interface-adjacent H interstitial in the HfO2/GaAs(110) heterostructure, 6.2 Å into the GaAs from interface 2, the lower (110) face of GaAs against HfO2, bonded to 1 As + 1 Ga at charge +1, bonded to 1 Ga at charge -1 by HSE06 (remark: one site in one model; one charge is only metastable; its depth differs with its charge; this method missed its lab check) => Et − Ev (+1/0), GaAs 1.26 eV, Ec − E(+1/0), GaAs -0.01 eV, thermodynamic charge-state transition energy (+1/0) measured from the valence band top of amorphous HfO2 4.44 eV, conduction band minimum of amorphous HfO2 minus the (+1/0) charge transition level 1.11 eV
Ti(CH3)Cl3* dissociation to Ti(CH2)Cl3* + H* over Al-precovered, Al-terminated Al3Ti(110) (17.1 adatoms/nm²), 1.4 nm² of surface per periodic cell by optB88-vdW//rev-vdW-DF2 (remark: the same calculation in rev-vdW-DF2 missed its lab check on clean surfaces' barriers; DFT didn't follow the whole path) => transition-state energy relative to the gas-phase reactant -0.19 eV
O2 adsorbed on GaN(10-10) carrying a single OH on every top-layer Ga and a single H on every top-layer N, associative (non-dissociative) adsorption at 1.01 nm⁻² by RPBE-D3//r2SCAN+rVV10 (remark: not checked against measurements) => adsorption energy, defined as E(adsorbate/surface) − E(surface) − E(free adsorbate) -0.12 eV
Cp ligand loss, Al(N(CH3)2)2(C5H5)(ads) → Al(N(CH3)2)2(ads) + C5H5(ads), on the Al-terminated NiAl(100) surface by optB88-vdW//rev-vdW-DF2 (remark: this method puts whole depositions too far uphill; an adsorbate's ring lies on the surface, and has nearly left its metal) => ΔrE for separately adsorbed species -0.30 eV
Si-Si bond oxidation of Si(OH)3-Si(SiH3)2GeH3 (SiGe cluster model) by peracetic acid in aqueous solution, with 3 extra water molecules treated explicitly, 1 mol L⁻¹ etchant, oxidation via a multistep mechanism by LC-ωPBE-D3(BJ)/SMD//B3LYP-D4 (remark: this method missed its lab check; in ωB97M-V/SMD it lies below a neighboring minimum, so is no barrier from that side) => relative Gibbs energy of TS2 (hydrogen transfer, 25 °C, separated reactants as zero) 52.4 kJ mol⁻¹
adsorbate-free α-Al2O3(0001), band of the Si-O stretch of O bonded to three Al and Si (mixed with the symmetric Al-O stretch of O bonded to three Al and Si; one mode per cell) at the reacting site after the step SiMe3Cl → SiMe3* + Cl*, cell covering 1.4 square nanometres by PBEsol (remark: not checked against measurements; other bonds also changed, which the equation doesn't show; the product may have lower forms; rough, from few k-points) => IIR per cell (in-plane, x + y) 39 km/mol
the second intermediate in the aqueous cleavage of the Ta-O bond of TaO(OH)2-OTaO(OH)2 (a cluster model of Ta2O5) by H3PO4, 2 further explicit waters, etchant at 1 mol/L, a path on which the metal first binds the new group; at this point: with the bond whole and a new group other than water on the metal by ωB97M-V/SMD//B3LYP-D4 => WBI(Ta–O_leaving) 0.72, IAO charge on the central Ta atom 2.00 e, IAO-derived partial atomic charge on the O being displaced -0.79 e
Ga2O3 in the amorphous state, O atom (bonded to 3 Ga at 1.80 to 1.92 Å), no defects, quench #5 by r²SCAN (remark: such values missed their lab check; a learned potential made the glass) => ¹⁷O quadrupole coupling constant (C_Q) 4.89 MHz, asymmetry parameter of the nuclear quadrupole interaction 0.27